Calculated properties

According to RPBE//rev-vdW-DF2, the bond scission of adsorbed AlBr2 that gives AlBr* and Br* on tungsten (110) (remark: this method puts whole depositions too far uphill; a bond is so stretched that an adsorbate may be little more than its pieces) has a reaction energy with each species adsorbed separately of -0.43 eV. At the transition-state theory on rev-vdW-DF2//r²SCAN+rVV10 level, dimethylbis(methylcyclopentadienyl)hafnium adsorbed on hydroxylated (-111) surface of monoclinic ZrO2, with 4.5 bridging OH groups per nm² (10 Pa gas pressure, 1.33 nm² cell) (remark: not checked against measurements) shows a log10 of the equilibrium fractional coverage by the intact molecule at 250 °C, ignoring reactions of -6.0. At the TASK level, missing In atom with 2 H atoms added, near the boundary of amorphous Al2O3 on amorphous In3GaZn2O8 (d_int = 2.3 Å (in a-In3GaZn2O8, from interface #1)) (remark: one site in one model; a metastable level in HSE06; the glass itself may hold the carrier; the same calculation in HSE06 missed its lab check) shows an Et − Ev (+1/0), a-In3GaZn2O8 of 1.28 eV. At the B3LYP-D4/C-PCM with 12 explicit outer waters level, [Si(C3H2O4)2(OH)(H2O)]⁻(aq) (octahedral, singlet, ligand bound by 4 carboxyl O; ligand, in any protonation state: malonate) shows an average bond distance between Si and the carboxyl O of the ligand of 1.789 Å, an average Si–OH bond length of 1.696 Å, a Si–water bond distance (avg.) of 1.835 Å, a nHB donated to outer-shell waters of 3 and a number of HOH···solute hydrogen bonds from the outer waters of 8.